Calculated properties

PBE predicts that InGaSb₂ in Cm has a DOS within ~0.4 eV of EF of 0.402 states/eV per atom. RPBE+D3 gives a nanosheet of Sb₂S₃ (antimony trisulfide) in C2/m (2-layer) an E_vac − E_VBM of 5.6 eV. PBEsol predicts that a slab cut parallel to the (110) plane of FeRh (iron rhodium) (~10 Å thick, outermost Fe replaced by Al) has an electron work function of 4.9 eV. PBEsol gives δ-Ni2Al3 in P-3m1 a DOS within ~0.4 eV of EF of 0.283 states/eV per atom. PET-OMat-S (machine-learned potential) gives the (11-20) surface plane of InAlBi₂ in R-3m (4.3 Å thin film) a surface energy of 0.3 J/m^2. PET-MAD-S 1.6 (machine-learned potential) predicts that the (110) surface plane of LiAg₂Ga in Fm-3m (4.4 Å thin film) has a surface energy of 0.8 J/m^2. PBE predicts that Si3GeSn2 in P3m1 (remark: doubtful) has a C44 of 34.83 GPa, a νH of 0.226, an estimated Vickers hardness (empirical correlation) of 6.002 GPa, a polycrystalline longitudinal elastic wave velocity vl of 5.159 km/s, a S-wave velocity of the polycrystalline material of 3.071 km/s and a Debye temperature derived from elastic moduli of 342.1 K. PBEsol gives AlGaO₃ in R-3 (remark: doubtful: it includes the strain energy of another functional's geometry) a mixing enthalpy with respect to R-3 Al₂O₃ and R-3 Ga₂O₃ of 15.78 meV atom⁻¹. PET-OMAD-S (machine-learned potential) predicts that the (001) surface plane of Ni₃Al₄ in C2/m (9.1 Å thin film) has a surface energy of 1.6 J/m^2. PBEsol gives the (11-20) surface plane of GaBNSb in P3m1 (5.2 Å thin film) an electron work function of 4.6 eV. PBE+D3 gives antimony substituting for selenium (SbSe) in Cd₂SSe in R3m (substituted fraction x = 1/7) (remark: doubtful: it includes the strain energy of another functional's geometry) a ΔE_sub of 2.4 eV. PBE+D4 predicts that the (11-20) surface plane of KO₃Br in R3m (14.8 Å thin film) has a surface energy of 0.2 J/m^2.